At the DFT-r2SCAN level, rhombohedral scandium aluminum nitride ScAlN₂ (#166) (under +6.75% shear between [11̄00] and [112̄0]) shows a mean distance to the nearest neighbour of 2.063 Å, a shortest distance from Al to its first shell of neighbours of 2.024 Å and a longest distance from Al to its first shell of neighbours of 2.153 Å.
According to PET-MAD-S 1.6 (machine-learned potential), Ba2Sb (I4/mmm) has a formation energy of -1.14 eV/atom.
According to DFT-r2SCAN, monoclinic intermetallic SrCaBi₃ (#15) has a longitudinal speed of sound in a polycrystal of 2.874 km/s, a transverse speed of sound in a polycrystal of 1.482 km/s and an elastic Debye temperature of 152.4 K.
According to PET-OMAD-S (machine-learned potential), cubic intermetallic Pt₃Al (#221) ((001)-plane biaxial strain: -3.6%, cell clamped out of plane) (remark: without LO-TO splitting) has a highest zone-center phonon of 271 cm-1.